r2SCAN+U predicts that MnCdBi2O6 [R3, #146] (remark: the magnetic order is undecided) has a total magnetic moment per atom of 0.30 μ_B/atom.

DFT-HSE06 predicts that PbAg6Br8 [Fm-3m, #225] has a calculated smallest valence-to-conduction band separation at the same k-point of 2.18 eV.

r2SCAN+rVV10 predicts that BiTlBa [F-43m, #216] has a calculated VBM–CBM gap of 0.65 eV.

a photodiode's simulation (drift-diffusion, with HSE06's gap and AMSET on r2SCAN's bands) predicts that Sn2BaO5 [Pbam, #55] (wavelength: 266, thickness: 1000, diameter: 30, bias: 2, gap: HSE06, bands: semilocal) has a photodiode f_3dB of 17.56 GHz, a quantum efficiency η at λ = 266 nm of 100 %, a bandwidth-efficiency product of 17.56 GHz and a saturation current density J_sat of 1902.3 A/cm².

strained cells' levels (r2SCAN, without spin-orbit coupling) gives AuInSiTe4 [C2] a deformation potential constant E1 for electrons of 1.8 eV.

r2SCAN+rVV10 gives the (3 1 0) surface plane of SnPrNaSe3 [Imm2, #44] an E_surf of 0.45 J/m².

DFT-HSE06 gives vysotskite (PdS) a formation energy per atom of -0.53 eV atom⁻¹. In experiments on it, the formation enthalpy is -75 kJ/mol.

rev-vdW-DF2 gives MoTiTeSeS2 [P-3m1, #164] a V/N of 20.9 A^3/atom.

DFT-r2SCAN gives ScCr2Nb3O12 [P2/c] a total magnetic moment per atom of 0.00 μ_B/atom.

r2SCAN+rVV10 gives HgKCsGeTe4 [C2/c, #15] a V/N of 38.7 A^3/atom.

r2SCAN+U gives ZnFeO2 [P-4m2] a largest site-resolved magnetic moment of 3.30 μ_B, a saturation magnetisation μ_0M_s of 0.00 T and a ferromagnetic stabilization energy relative to the lowest competing magnetic order of -96 meV per magnetic atom.

DFT-r2SCAN predicts that the (10-17) surface plane of MgGeSe2 [R-3m, #166] (remark: perhaps lowered by a distortion) has an E_surf of 0.24 J/m².

DFT-r2SCAN predicts that Ti3ZnBi2Sr2O12 [C2, #5] has a formation energy per atom of -2.70 eV atom⁻¹.

DFT-r2SCAN predicts that the (113) surface of TiWIr2Pt2Zn2 [P-4m2] has a work function φ of 4.56 eV.

DFT (LDA) predicts that Be2Pd [Fd-3m, #227] has a total magnetic moment per atom of 0.00 μ_B/atom.

r2SCAN+rVV10 predicts that the (0 1 0) surface plane of PdK2PoSe [Imm2, #44] has an IP of 2.55 eV.